clean (111) surface of rhodium, Cl atom (bonded to 3 Rh of the surface) of reacted ClF3 (split into Cl (on Rh) and 3 × F (on Rh)), adsorbed at a surface density of 1.01 × 10¹⁴ per cm² / RPBE ΔSCF on r2SCAN+rVV10 geometries (remark: not checked against measurements; other products may be lower) / ΔBE(Cl 2p3/2) vs. Cl bonded to 3 F in gas-phase ClF$_3$, after adding the work function Φ of the adsorbate-free surface: -8.85 eV